crystal, symmetry, method, phonon ω_max (r2SCAN) [cm⁻¹], minimum r2SCAN phonon frequency at cell-doubling zone-boundary points (negative if imaginary) [cm⁻¹], "ω_upper/ω_lower of the lowest phonon gap (r2SCAN, 1 for no gap)"
zinc-blende ZnSe, F-43m, "r2SCAN, harmonic", 248, 55, 1.00
MgZnSe2, P-4m2, "r2SCAN, harmonic", 346, 51, 1.218